Calculations on substitutional nitrogen complexed with substitutional silicon in diamond (C) (charge 0, spin 1/2, about Cs symmetry, nucleus: C with 4 C at 1.53 to 1.55 Å, 2.35 Å from the atom with the most spin) with DD-PBE0 on HSE06 geometries yield an A_iso(¹³C) of 26.1 MHz, a dipolar part of the ¹³C hyperfine interaction, (A∥ − A_iso)/2 of 2.27 MHz and a net unpaired spin inside the atomic Voronoi polyhedron of 0.022 electrons.

Calculations on Be on Si's site next to S on C's site in 4H-SiC [P63mc] (4H polytype, charge +1, spin 1/2, on the hexagonal site of Si and the quasi-cubic site of C, about C1 symmetry, nucleus: C with 4 Si at 1.88 to 1.89 Å, 2.98 Å from the atom with the most spin) with PBEsol on HSE06 geometries yield an A_iso(¹³C) of 4.70 MHz, a dipolar part of the ¹³C hyperfine interaction, (A∥ − A_iso)/2 of 4.84 MHz and a net unpaired spin inside the atomic Voronoi polyhedron of 0.044 electrons.